Crystal  Symmetry  Case  Method  Remark  Result
AlN(0001), with three F for every four top Al atoms  -  etch step *AlF + HCl(g) → *AlF-Cl + H (on 1 N), where Cl is shared with Al (HCl splitting its H-Cl bond), at a site with one Al that starts bonded to F at 1.67, N at 1.91, N at 1.93 and N at 1.93 Å, 1.00 nm² cell  RPBE//r2SCAN+rVV10  not checked against measurements; a higher saddle may lie on the way; a lower path may exist; the molecule first splits at other atoms; the polar slab has an unscreened field; the saddle covers only a later part of the step  intrinsic activation barrier (referenced to the adsorbed reactants) 1.47 eV; transition state energy ETS referenced to the free reactants 1.05 eV
decomposition of adsorbed Si(CH₃)₂(OC(CH₃)(CHC(CH₃)(O))) to adsorbed acetylacetonate and adsorbed Si(CH₃)₂ on Cu(111)  -  acac: acetylacetonate  rev-vdW-DF2  this method missed its lab check; no saddle was found on the path  maximum energy along the proposed reaction path, relative to the adsorbed reactant 0.83 eV
In–P oxidation by Br₂(aq) in InP modeled as the In(OH)₂(H₂O)-PH₂ cluster  -  3 additional explicit water molecules, 1 M etchant, stepwise oxidation  ωB97M-V/SMD//B3LYP-D4  this method missed its lab check; the change with temperature is unreliable; rough, as its top isn't a saddle; the metal has fewer neighbors than in many solids, so may react far more easily than its film; the metal may hold too few waters; ωB97M-V's barriers on metals are below measured ones  Gibbs energy of activation at 80 °C taken as the largest increase from the reactants or any preceding minimum 22.7 kJ/mol; log10 of the Eyring rate constant per bond (s⁻¹) at 80 °C and 1 M etchant 9.5
interstitial H near the interface of SiO2 on the polar faces of 4H-SiC (model 3)  -  1.7 Å into the 4H-SiC from interface 1, the Si face, (0001), of 4H-SiC against SiO2, bonded to 1 C at charge +1, bonded to 3 Si at charge -1  HSE  one site in one model; a metastable level; this method missed its lab check; includes rebonding  optical charge-transition level from charge -1 to 0, relative to the 4H-SiC VBM 0.38 eV; E_relax after vertical transition (-1 → 0) 1.07 eV; mass-weighted distortion ΔQ (0/-1) 5.9 amu^½ Å
Y at the coincidence interface of Mo(001) with TiN(001)  -  one solute atom per 0.79 nm², matched at 8:9 surface cells, rotated by 45°, TiN strained by -0.7% and -0.7%  GGA-PBEsol  the same calculation in r2SCAN missed its lab check; an idealized interface, with no sites tried inside the TiN  Rice-Wang change in work of separation per solute atom, solute on the TiN fracture surface (negative if embrittling) 2.69 eV
gas-phase ligand exchange SiH2I2 + Al(N(CH3)2)3 → SiHI2N(CH3)2 + AlH(N(CH3)2)2  -  -  ωB97X-D3(BJ)  -  ΔS‡ (298 K, 1 bar, singlet path, relative to separated reactants) -185.3 J/(mol K); ΔZPE‡, singlet, vs. separated reactants 6.1 kJ/mol
interstitial N near the interface of SiO2 on Si3N4  -  1.2 Å into the amorphous SiO2 from interface 1, bonded to 1 N at charge +3, bonded to 3 Si at charge -3  TASK  one site in one model; the defect moves or rebonds away from this site; its depth differs with its charge; the same calculation in HSE06 missed its lab check  effective correlation energy U_eff at charge state 0 0.83 eV
solid Fe(C5F5)(C5H5) (C5F5 has SMILES Fc1c(F)c(F)[c-](F)c1F)  -  molecular solid crystallizing in P21/m, primitive cell containing 2 formula units  PBE0-D4//rev-vdW-DF2  the same calculation in rev-vdW-DF2 missed its lab check on differences between like compounds; melting and decomposition are ignored; this method overstates metal-organics' vapor pressures, on average over tenfold  log10(p_vap/Pa) at 0 °C 2.4; log10(p_vap/Pa) at 25 °C 3.4; log10(p_vap/Pa) at 50 °C 4.3; log10(p_vap/Pa) at 100 °C 5.6; sublimation temperature T_sub at a vapour pressure of 1 mmHg 267 K
amorphous In-Ga-O with In:Ga = 1:5  -  O atom (bonded to 3 Ga at 1.85 to 1.97 Å), sample 5, generated by quenching, no defect introduced  r²SCAN  such values missed their lab check; a learned potential made the glass; the sign means little, as η is near 1  NQCC C_Q for ¹⁷O -4.57 MHz; electric field gradient asymmetry parameter 0.94
Si(CH₃)₃(N(CH₃)₂) + SiH₃CH₃ product channel of the gas-phase Si(CH₃)₄ + SiH₃N(CH₃)₂ reaction  -  -  PBE0-D3(BJ)//ωB97X-D3(BJ)  not checked against measurements  ΔH‡(298 K) relative to separated reactants on the singlet surface 205.9 kJ/mol
scission by HF(aq) with HCl(aq) of the Si–N bond in the Si(NHSiH₃)(NH₂)₂-NHSiH₃ cluster model of SiN_x  -  3 more waters included explicitly, 1 mol dm⁻³ etchant with its components already associated, proceeds associatively, not by the lowest path found  ωB97M-V/C-PCM//B3LYP-D4  this method missed its lab check; ωB97M-V's Si-N barriers are far below those from measured etch rates  Gibbs energy of activation at 25 °C taken as the largest increase from the reactants or any preceding minimum 40.8 kJ/mol
monolayer SnSe2 on a polar monolayer of α-In2Se3-type In2Te3  -  2×2 on √3×√3 cells, rotated by 30°, the polar layer strained to fit, the polar layer's dipole away from SnSe2, which lies on its sixfold side  rev-vdW-DF2  not checked against measurements  Ev vs. top-surface vacuum level -5.907 eV; conduction band edge Ec relative to the vacuum level on the upper side -5.497 eV
beta-Si₃N₄  -  Hᵢ-Ti(Si) complex, total magnetization (μB): 1 for q = -2, 0 for q = -3, metastable minimum for q = -2  DD-r2SCAN  the pair isn't bound at some charges  ε(2-/3-) − Ev 6.06 eV; Ec − ε(2-/3-) 0.89 eV
HCO* → CO* + H* on the Si-terminated Mo₅Si₃(110) surface  -  -  rev-vdW-DF2  not checked against measurements  energy of reaction with all species adsorbed separately -0.64 eV
an adlayer of CN on Al/Cu-terminated η2-CuAl(001) (axes b < c < a)  -  1.23 nm² cell  r2SCAN+rVV10//rev-vdW-DF2  not checked against measurements; the surface itself rearranges  adlayer energy of formation normalized per adsorbate, 5.7 adsorbates per nm², reference gases CH₄, NH₃ and H₂ 2.52 eV
(0001) facet of LaF₃  -  reaction La(CF3COO)2* + F* → La vacancy + LaF(CF3COO)2(g) at a top La atom (originally bonded to 9 F), cell area 1.33 nm²  r2SCAN+rVV10  not checked against measurements  energy change on desorption of the etch product 6.57 eV
HCHO* → HCO* + H* on the Al-terminated Ni₂Al₃(101̄1) surface  -  -  optB88-vdW//rev-vdW-DF2  the same calculation in rev-vdW-DF2 missed its lab check; the barrier may be too low, as DFT didn't follow the whole path  reaction barrier measured from the adsorbed reactant 0.88 eV; energy of the activated complex relative to the reactant in the gas phase -1.81 eV
short-circuited Ni(111)/wurtzite Al₀.₈₆Sc₀.₁₄N(0001)/Ni(111) capacitor  -  fcc nickel constrained to the film's in-plane cell, ordered alloy 8 cationic layers thick with minority cations along zigzag chains, one domain, sharp interfaces, polarization directed away from the electrode next to the first layer  r2SCAN+rVV10  not checked against measurements  local density of states at the Fermi energy in cation plane 1 0.010 per eV per cation; local density of states at the Fermi energy in cation plane 2 0.0017 per eV per cation; local density of states at the Fermi energy in cation plane 3 0.00015 per eV per cation; local density of states at the Fermi energy in cation plane 4 3.4e-05 per eV per cation; local density of states at the Fermi energy in cation plane 5 0.00010 per eV per cation; local density of states at the Fermi energy in cation plane 6 0.00056 per eV per cation
baddeleyite-type HfO₂  -  Hᵢ-Sr(Hf) complex, most stable configuration of each charge state  r²SCAN  not checked against measurements  charge-state -1 relaxation volume, Fermi level pinned to the valence band edge 14.1 Å³; Ω_rel for q = -1 with EF at the conduction-band minimum 13.2 Å³; dE_f/dε_∥ ((001) biaxial strain, tension positive, charge state -1, EF = E_VBM) -307 meV/%; slope of defect formation energy vs. tensile strain, uniaxial stress along [100], charge -1, Fermi level at the valence band edge -129 meV/%
rock-salt MgO  -  Pd(Mg) center, N↑ − N↓ equivalent to 1 μB at q = +1 and 2 μB at q = 0  r²SCAN  such values missed their lab check  full width at half maximum of the emission band at 0 K for electron capture at charge +1 0.79 eV
gaseous MeNO2  -  name: nitromethane  binary-encounter-Bethe (BEB) theory on G0W0 levels//ωB97X-D3(BJ)  not checked against measurements  total EI cross section (100 eV) 7.48 Å²; total EI cross section (200 eV) 6.40 Å²; total EI cross section (500 eV) 3.98 Å²; total EI cross section (1000 eV) 2.47 Å²
diamond cubic Si  Fd-3m  C on Si's site next to interstitial Cr, net spin 5 μB at charge +1 and 4 μB at charge 0, in a metastable form at charge 0  HSE  the pair isn't bound at some charges; a lower electronic state isn't ruled out; such values missed their lab check  emission linewidth at 0 K for hole capture by the 0 charge state 0.13 eV
bare C54-TiSi2(001)  -  Si atom (bonded to O and 3 C) of intact adsorbed SiMe3(OMe), coverage 0.64 per nm²  r2SCAN ΔSCF on r2SCAN+rVV10 geometries  not checked against measurements; the thin slab distorts; the surface is metastable, as it has a lower form; at best metastable, as a reacted form is lower; a bond of the surface opens; the hole is probably overscreened in this small cell  core-level Si 2p3/2 binding-energy shift (relative to Si bonded to O and 3 C in gaseous SiMe3(OMe), after adding the adsorbate-free surface's work function) -0.24 eV; final-state (screening) part of the Si 2p3/2 shift (relative to Si bonded to O and 3 C in gaseous SiMe3(OMe), after adding the adsorbate-free surface's work function) -1.60 eV
HfZrO4  Pc  F on O's site next to N on O's site, polar orthorhombic phase, Hf and Zr in alternate (001) planes, charge +1, spin 1/2, on the O site with 1 Hf and 2 Zr at a mean 2.11 Å and the O site with 2 Hf and 1 Zr at a mean 2.11 Å, about C1 symmetry, nucleus: Zr with 6 O at 2.03 to 2.30 Å and 1 N at 2.22 Å, 2.22 Å from the atom with the most spin  HSE  this charge is never the stable one; the sign means little, as η is near 1  CQ(⁹¹Zr) 16.6 MHz; asymmetry parameter η 0.94